cubic yttrium oxide, V$_{\mathrm{O}}$ defect, charge -1, spin 1/2, about C1 symmetry, nucleus: Y with 6 O at 2.24 to 2.38 Å, 3.9 Å from the atom with the most spin by PBEsol on HSE06 geometries (remark: hardly checked against measurements for such a metal; the orbital term is left out, and may be large; the isotropic part lacks core polarization) -> isotropic ⁸⁹Y hyperfine coupling a -9.41 MHz, axial ⁸⁹Y hyperfine coupling b (A∥ = a + 2b) -1.58 MHz
silicon (Si), Y$_{\mathrm{Si}}$ defect, charge 0, spin 1/2, about C1 symmetry, nucleus: Y with 6 Si at 2.70 to 3.31 Å, part of the defect, 2.8 Å from the atom with the most spin by PBEsol on HSE06 geometries (remark: sensitive to the k-mesh; the isotropic part lacks core polarization) -> isotropic ⁸⁹Y hyperfine coupling a -5.38 MHz, axial ⁸⁹Y hyperfine coupling b (A∥ = a + 2b) -3.80 MHz